DFT results

With PBEsol on HSE06 geometries, we obtain for antisite aluminum on the nitrogen sublattice (Al_{N}) in wurtzite aluminum nitride (charge -1, spin 1/2, about Cs symmetry, nucleus: Al with 3 N at 1.91 to 1.92 Å and 1 Al at 2.27 Å, 2.27 Å from the atom with the most spin) (remark: the isotropic part lacks core polarization) a ²⁷Al isotropic hyperfine coupling constant of -18.3 MHz and a b(²⁷Al) = (A∥ − A_iso)/2 of -0.62 MHz. Calculations on gaseous GeMe3(O2CH) (name: (formato)trimethylgermane) with ωB97M-V//ωB97X-D3(BJ) yield a weight of O-centered 2p orbitals in the vertical-ionization hole orbital of 85 %, a weight of H-centered 1s orbitals in the vertical-ionization hole orbital of 10 % and an RMS radius of the vertically ionized orbital of 1.4 Å. Calculations on gaseous LiI (name: lithium iodide) with ωB97M-V without VV10//ωB97X-D3(BJ) yield a net dipole moment of 7.29 D. With r2SCAN+rVV10, we obtain for the etch step (*Si)SiH2Cl + H(g) → *Si• + SiH3Cl(g) (H• breaking the last Si-Si back bond) on Si(111) with a full layer of H, one on each top Si atom (cell area 1.15 nm²) (remark: not checked against measurements) an E_ads before reaction (negative = bound) of -0.05 eV, an energy of reaction between the separated reactants and the separated products of -0.96 eV, a reaction energy from the separated reactants to the adsorbed products, before desorption of -1.20 eV and a desorption energy (E_des) of the gas-phase product of 0.24 eV. With hybrid DFT (HSE06), we obtain for Pd3As (space group I-4) (r2SCAN structure) an average Fermi velocity of 4.57 ×10⁵ m/s. Calculations on a surface Al atom (bonded to 5 O, and to N of the adsorbate; 1.9 Å below the adsorbate-free surface's top heavy atom) beside intact adsorbed tBuNH2 on amorphous Al2O3 with 7.2 OH per nm² (coverage 0.90 per nm²) with HSE06 ΔSCF on r2SCAN+rVV10 geometries (remark: one small patch, and a learned potential made the glass; the surface is metastable, as it has a lower form) yield an Al 2p3/2 binding energy shift relative to the substrate peak of 0.65 eV. Calculations on dissociative electron capture by LaS yielding La⁻ + S in the gas phase with CCSD(T)//ωB97X-D3(BJ) (remark: not checked against measurements; an atom's spin-orbit lowering may be too small) yield an Eth (thermochemical, 0 K) of 5.30 eV. With PBE0-D3(BJ)//ωB97X-D3(BJ), we obtain for the gas-phase dissociative ionization e⁻ + Cu(hfac) → Cu + hfac⁺ (rearranged) + 2 e⁻ (hfac: hexafluoroacetylacetonato) (remark: not checked against measurements) an Eth (thermochemical, 0 K) of 13.65 eV. With LAK with a full core hole on r2SCAN geometries, we obtain for an O atom (neighbours Ga at 1.88 Å (which has 4 O), In at 2.22 Å (6 O), In at 2.28 Å (5 O), In at 2.31 Å (6 O)) in amorphous InGaZnO4 (cooled at 3 K/ps) (defect-free, quenched sample 2, 1 eV broadening, energy scale calibrated to ZnO's measured peak) (remark: such values missed their lab check; a learned potential made the glass) an O K-edge absorption onset at a cross section of 0.25 Mb of 532.18 eV, an O K-edge XAS centroid (528–548 eV) of 538.32 eV, an O K-edge XAS peak position (1st of 2 peaks) of 533.7 eV and a hν at the 2nd of 2 O K-edge absorption maxima of 539.1 eV. With r2SCAN+rVV10 with HSE06 band edges, we obtain for P on Mo's site in 2H-MoS2 (space group P63/mmc) (remark: this method missed its lab check) a highest stable charge q of 0.00 e and a lowest stable defect charge state of -1 e. With r2SCAN with a full core hole, we obtain for the mean spectrum of 8 random O atoms in In-Ga-Zn oxide (amorphous, 2:1:1 metal atomic ratio) (defect-free, melt-quenched sample 3, broadened by 1 eV, energy scale aligned to the experimental peak of ZnO) (remark: not checked against measurements; a learned potential made the glass) a σ_peak (O K-edge absorption, 1st of 2 peaks) of 0.90 Mb and a cross section at the 2nd of 2 maxima in the O K-edge NEXAFS of 0.75 Mb. With transition-state theory on rev-vdW-DF2//r2SCAN+rVV10, we obtain for tetrakis(dimethylamido)molybdenum adsorbed on a full inhibitor layer of acetic acid (bound by AcOH → C2H3O2* + ½ H2; 7.4 per nm²), less one molecule per cell, on clean (110) facet of W (1.48 nm² periodic slab, gas held at 10 Pa) (remark: not checked against measurements; with estimated vibrations) a log10 θeq of the intact molecule at 250 °C, neglecting reactions of -11.9.